First-principles data

Calculations on Hf2V3Rh [R-3m] with r²SCAN yield a formation energy of -0.38 eV/atom.
Calculations on TlNiAlF6 (thallium nickel aluminum fluoride) [P312] with CHGNet 0.3.0 (machine-learned potential) yield a shear modulus (Hill average) of 14.20 GPa, a Young's modulus (Hill average) of 37.71 GPa, an elastic constant C11 of 76.99 GPa, an elastic constant C12 of 35.32 GPa, an elastic constant C13 of 21.90 GPa and an elastic constant C33 of 40.69 GPa.
Calculations on Ag3Ba2Sn3SrY3 [Imm2] ((100) in-plane biaxial strain of +2%) with HSE yield a volume of 30.4 Å³/atom.
Calculations on AsGaInP [Pmm2] ((001) biaxial strain, ε_∥ = +1.6%, ε_⊥ = 0) with GGA-PBEsol yield an energy relative to the unstrained cell of 5.324 meV/atom and a mean in-plane stress, positive in tension of 2.240 GPa.